Simulation summary

With PBEsol, we obtain for amorphous Ta48N12O40 (a-Ta48N12O40) (melt-and-quench method) (remark: not fully relaxed; a learned potential made the glass) a density (ρ) of 11.8 g/cc.
With HSE06, we obtain for F on O's site in amorphous InGaZnO4 (mean over 4 sites with 2 Ga + 1 Zn around the replaced O) (remark: a learned potential made the glass; not checked against measurements; some of the neutral vacancies are shallow in r2SCAN, and may ionise in a larger cell) a Fermi level, counted upwards from the conduction band minimum, at which the ion takes two electrons and parts into a neutral O vacancy and a distant ion (charge +1) of 0.52 eV.
With HSE06, we obtain for Be on Si's site next to vanadium (V, which isn't a vacancy) on Si's site in 4H-SiC (P63mc) (4H polytype, charge 0, spin 1/2, on the hexagonal site of Si and the quasi-cubic site of Si, about C1 symmetry, nucleus: Si with 4 C at 1.86 to 1.90 Å, 1.86 Å from the atom with the most spin, the 2nd highest in isotropic coupling's size of 3 such) a site spin magnetisation (Voronoi-cell integration) of 0.005 electrons, a s-orbital spin population in the atom's PAW sphere of -0.003 electrons, a l = 1 component of the spin population in the atom's PAW sphere of -0.006 electrons and an atomic d spin population ρd (PAW sphere) of 0.009 electrons.
With rev-vdW-DF2, we obtain for the reaction Pt(MeCp)(CH3)3(g) + 3/4 HCHO(g) → Pt(s) + cyclo[C(CH2)CHCHCHCH](g) + 3/2 C2H2(g) + 3/4 CO(g) + 17/4 H2(g) (remark: this method missed its lab check, putting depositions too far uphill) a reaction energy without zero-point or thermal corrections of 5.12 eV, a Gibbs free energy of reaction at 200 °C and 1 bar partial pressure of each gas of 0.65 eV, a Gibbs free energy of reaction at 300 °C and 1 bar partial pressure of each gas of -0.08 eV and a Gibbs free energy of reaction at 400 °C and 1 bar partial pressure of each gas of -0.82 eV.
With r2SCAN+rVV10, we obtain for Sn(NMe2)4 adsorbed on bare bixbyite Y2O3(111) (molecular adsorption, coverage 0.52 nm⁻²) a net QTAIM charge of the adsorbate of -0.18 e and an adsorption-induced change in vacuum level, ΔE_vac of -0.11 eV.
Calculations on a Cl atom (bonded to Mo; Cl-Mo 2.56 Å) of intact adsorbed MoO2Cl2 on GaN(10-10) with one NH2 adsorbed at each top-layer Ga site and one H at each top-layer N site (adsorbate coverage of 1.01 per nm²) with PBEsol ΔSCF on r2SCAN+rVV10 geometries (remark: its lab check passed, but had no case like this) yield a BE(Cl 2p3/2) relative to E_vac of the surface prior to adsorption (single-line experimental calibration) of 202.13 eV.
With r2SCAN on HSE06 geometries, we obtain for W on Ti's site in tetragonal SrTiO3 (I4/mcm) (charge +1, spin 1/2, about C1 symmetry, nucleus: O with 1 Ti at 1.95 Å, 1 W at 1.97 Å and 2 Sr at 2.74 to 2.76 Å, 1.97 Å from the atom with the most spin) (remark: some of the distortion may be the host's own; in a test radical the isotropic part was over 25% off the all-electron value) an isotropic ¹⁷O HFCC of 1.93 MHz and an axial component of the ¹⁷O hyperfine tensor, (A∥ − A_iso)/2 of -0.72 MHz.
Calculations on the nitrogen–tin complex (NSi–SnSi) in diamond cubic Si (net spin moment: 1 μB for charge 0, 0 μB for charge -1) with HISS (remark: from an extrapolated curve; such barriers missed their lab check, and real ones can be far lower) yield a classical h⁺ capture barrier (CCD curve crossing, q_initial = -1) of 0.67 eV.
With r2SCAN+rVV10, we obtain for a ferroelectric orthorhombic (Pca2_1) HfO2 (001) film sandwiched between short-circuited VO2-terminated SrVO3(001) electrodes (film 8 cation planes thick, SrVO3 (cubic perovskite) strained to fit the film, abrupt monodomain interfaces, cubic-fluorite reference for polarization) (remark: this method missed its lab check; the electrode is strained by up to 7.2%; an electrode reconstructed; sensitive to spin; includes any change in the interface's bonding) an n-type Schottky barrier for P away from the electrode relative to P toward it of -0.85 eV and an effective screening length of the metal–ferroelectric interface of -0.059 angstrom.
With PBEsol on HSE06 geometries, we obtain for the zinc–zirconium complex (ZnAl–ZrAl) in alpha-Al2O3 (charge -1, spin 1/2, about C1 symmetry, nucleus: Al with 6 O at 1.85 to 2.01 Å, 3.52 Å from the atom with the most spin) (remark: the isotropic part lacks core polarization) an isotropic ²⁷Al HFCC of 25.3 MHz and a ²⁷Al anisotropic hyperfine constant b (A∥ = a + 2b) of 1.42 MHz.
Calculations on Al(N(CH3)2)3 adsorbed on Al-terminated RuAl(100) precovered with 2.5 (Cp) per nm² (1.61 nm² cell) with rev-vdW-DF2 yield a shortest bond from adsorbate Al to surface Al of 2.64 angstrom, a nearest surface Ru distance from adsorbate Al of 2.68 angstrom, a nearest surface Al distance from adsorbate N of 1.99 angstrom, a longest aluminum-nitrogen bond length in the adsorbate of 1.99 angstrom and a longest carbon-nitrogen bond length in the adsorbate of 1.48 angstrom.
Calculations on the dissociation of adsorbed SiH2Br2 into adsorbed SiHBr2 and H on Mo/Si-terminated tetragonal MoSi2(110) with RPBE//rev-vdW-DF2 (remark: it probably has a faster way to split; no saddle was found on the path) yield a peak energy of the proposed reaction pathway with respect to the adsorbed reactant of 0.02 eV and a maximum energy along the proposed reaction path, relative to the gas-phase reactant of -0.84 eV.
Calculations on vacancy-mediated migration of osmium in TiN (Fm-3m, no. 225) (occupying the Ti lattice site, associated with a missing Ti atom) with r²SCAN (remark: not checked against measurements) yield a vacancy–solute binding energy, positive for attraction of 0.33 eV.
With ωB97X-D3(BJ), we obtain for the transition state of the gas-phase silylation MgCp2 + SiH4 → Mg(SiH3)Cp + CpH (singlet path) a r_H–C (forming bond) of 1.39 angstrom and a Mayer bond order (MBO) of the H–C bond being formed of 0.41.
Calculations on the reaction Ga(C2H5)3(g) → Ga(C2H5)2* + C2H5* (dissociative adsorption; Ga(C2H5)2 goes to the N rest atom and C2H5 to the In adatom) at an adatom and the nearest rest atom (bare In and bare N) on clean InN(000-1)-(2×2) with In adatoms (surface cell area 1.30 nm²) with r2SCAN+rVV10 yield a difference in zero-point energy between the transition state and the adsorbed state of -0.02 eV, a zero-point correction to ETS, with the separated reactants as the zero of energy of -0.04 eV, a ZPE shift of the initial-state adsorption energy (before reaction) of -0.02 eV and a ZPE correction to the reaction energy, separated reactants → product of 0.01 eV.
Calculations on the reaction SiHCl3* → SiHCl2* + Cl* on Co/Si-terminated CoSi(100) precovered with 3.2 Me-amd per nm² (1.56 nm² cell, Me-amd: N,N'-dimethylacetamidinate) with harmonic transition-state theory on rev-vdW-DF2 (remark: this method missed its lab check on clean surfaces' barriers; the layer rearranges into a lower form than its reference; the layer has a lower arrangement that the search missed; the barrier may be too low, as DFT didn't follow the whole path) yield a log10 of the reverse rate constant in s⁻¹ at 300 °C, per site at unit coverages of 4.9.